First-principles data

| Crystal | Symmetry | Theory | Remark | Highest optical phonon frequency at Γ [1/cm] |
|---|---|---|---|---|
| MgZrPdAg | F-43m | EAM (force field) | without LO-TO splitting | 288 |
| tetragonal Fe₂Co₂Pd | I4/mmm, no. 139 | r²SCAN | without LO-TO splitting | 300 |